monoclinic GaAl5P5As (Pm, #6), Sn substitutional on P (site 3 of 5), on 1 of 10 sublattice sites by AM05 => calculated energy gap between occupied and unoccupied states 0.000 eV
monoclinic CaV2O5 (P21/m, #11), Ba substitutional on Ca, on 1 of 4 sublattice sites by GW (G0W0 from r2SCAN) => calculated energy gap between occupied and unoccupied states 2.545 eV
rhombohedral tin disulfide (SnS2) (R-3m, #166), Fe substitutional on Sn (site 1 of 2), on 1 of 12 sublattice sites by HSE06 => calculated energy gap between occupied and unoccupied states 0.796 eV, total spin moment per cell 2 μ_B, maximum atom-resolved spin moment 2.669 μ_B
Zr2TiS6 (P-3m1), P substituting for S (site 2 of 3), 1 in 24 by vdW-DF2 (remark: doubtful: the moment doesn't fit the electron count, so bands are partly filled on this k-mesh) => calculated energy gap between occupied and unoccupied states 0.000 eV
BaCN2 (R-3c), B substituting for C, 1 in 12 by DD-PBE0 => calculated energy gap between occupied and unoccupied states 2.899 eV, total spin moment per cell 1 μ_B, maximum atom-resolved spin moment 0.286 μ_B
delafossite copper gallium oxide, Rh substitutional on Cu, dopant: Rh, 7.69% by GGA-PBEsol => calculated energy gap between occupied and unoccupied states 0.000 eV
orthorhombic silicon dichloride (SiCl2) (Pnma, #62), As substitutional on Si, on 1 of 8 sublattice sites by rVV10 => calculated energy gap between occupied and unoccupied states 0.000 eV
Cd6Zn2S2AsSe5 (Pm), close pair by HSE06 => calculated energy gap between occupied and unoccupied states 0.000 eV
LaSe2 (C2/m), Sb substituting for Se (next to 4 La and 1 Se), 1 in 16 by PBEsol0 => calculated energy gap between occupied and unoccupied states 0.935 eV, total spin moment per cell 1 μ_B, maximum atom-resolved spin moment 0.277 μ_B
tetragonal copper cadmium germanium selenide, Pb substitutional on Cd, on 1 of 4 sublattice sites by MS-B86bl => calculated energy gap between occupied and unoccupied states 0.000 eV
trigonal InAl5As4Sb2 (P3m1, #156) by HSE06 => calculated energy gap between occupied and unoccupied states 0.249 eV
cubic CuH3NCl (I213, #199), neutral N-on-Cl antisite defect, supercell size: 48 atoms by HSE06 => calculated energy gap between occupied and unoccupied states 2.271 eV, total spin moment per cell 2 μ_B, maximum atom-resolved spin moment 1.104 μ_B
monoclinic ScAl4N5 (Cm, #8), neutral Al-site vacancy (site 1 of 4), supercell size: 50 atoms by HSE06 => calculated energy gap between occupied and unoccupied states 1.529 eV, total spin moment per cell 3 μ_B, maximum atom-resolved spin moment 0.641 μ_B
tetragonal Cu2ZnGeTe4 (I-42m, #121) by r2SCANh => calculated energy gap between occupied and unoccupied states 0.367 eV
Pb5SnSe6 (P-3m1), neutral Se vacancy (site 2 of 3), 36-atom cell by HSE06 => calculated energy gap between occupied and unoccupied states 0.374 eV
trigonal ZrSn4S6Se4 (P3m1, #156), P substitutional on S (site 4 of 6), on 1 of 18 sublattice sites by rVV10 (remark: doubtful: the cell isn't fully relaxed) => calculated energy gap between occupied and unoccupied states 0.000 eV
laitakarite (Bi4Se3), P substitutional on Bi (3-fold site), on 1 of 16 sublattice sites by vdW-DF3-opt1 => calculated energy gap between occupied and unoccupied states 0.094 eV
trigonal W3MoS7Te (P3m1, #156), Cl substitutional on S (site 2 of 7), on 1 of 28 sublattice sites by HSE06+D3(BJ) => calculated energy gap between occupied and unoccupied states 0.000 eV, maximum atom-resolved spin moment 0.423 μ_B
triclinic CdHg5SeTe5 (P1, #1), Cl substitutional on Te (site 1 of 5), on 1 of 10 sublattice sites by OFR2 => calculated energy gap between occupied and unoccupied states 0.000 eV
orthorhombic Ag2HgSnS2Te2 (Fmm2, #42), Au substitutional on Ag, on 1 of 8 sublattice sites by GGA-PBEsol => calculated energy gap between occupied and unoccupied states 0.000 eV
SrMg2F6 (P-31m), Cu substituting for Mg, 1 in 6 by GGA-PBEsol => calculated energy gap between occupied and unoccupied states 0.336 eV
MoSTe (Pnma), N substituting for S, 1 in 8 by HSE03 => calculated energy gap between occupied and unoccupied states 0.000 eV
rhombohedral KVS2O8 (R-3, #148), F substitutional on O (4-fold site), on 1 of 32 sublattice sites by LC-ωPBE => calculated energy gap between occupied and unoccupied states 2.894 eV, total spin moment per cell 9 μ_B, maximum atom-resolved spin moment 1.938 μ_B
rhombohedral InGa6Sb7 (R3m, #160), neutral In-on-Sb antisite defect (site 3 of 7), supercell size: 42 atoms by HSE06 => calculated energy gap between occupied and unoccupied states 0.000 eV
Sr6Sn2O (P21/c), neutral Sr vacancy (site 2 of 3), 36-atom cell by HSE06 => calculated energy gap between occupied and unoccupied states 0.000 eV, maximum atom-resolved spin moment 0.025 μ_B
Ga2B4As3Sb3 (P3m1), neutral Sb vacancy (site 3 of 3), 36-atom cell by HSE06 => calculated energy gap between occupied and unoccupied states 0.000 eV, maximum atom-resolved spin moment 0.061 μ_B
tetragonal SnSi2As4 (P-42m, #111), Bi substitutional on Sn, on 1 of 4 sublattice sites by r²SCAN => calculated energy gap between occupied and unoccupied states 0.000 eV
rhombohedral Pb6SnTe7 (R-3, #148), Cl substitutional on Te (next to 5 Pb and 1 Sn), on 1 of 14 sublattice sites by r²SCAN => calculated energy gap between occupied and unoccupied states 0.000 eV
InAl2BAs4 (R3m) by r2SCAN+rVV10 => calculated energy gap between occupied and unoccupied states 0.000 eV
tetragonal Na2BeGeSe4 (I-4, #82), neutral Se-on-Na antisite defect (site 2 of 2), supercell size: 32 atoms by r²SCAN => calculated energy gap between occupied and unoccupied states 0.000 eV
red lead (Pb3O4), Cr substitutional on Pb (6-fold site), on 1 of 12 sublattice sites by HSE06 => calculated energy gap between occupied and unoccupied states 1.578 eV, total spin moment per cell 2 μ_B, maximum atom-resolved spin moment 1.846 μ_B
monoclinic Ag2SnSe2Te (Cm, #8), As substitutional on Te, on 1 of 6 sublattice sites by GGA-PBEsol => calculated energy gap between occupied and unoccupied states 0.000 eV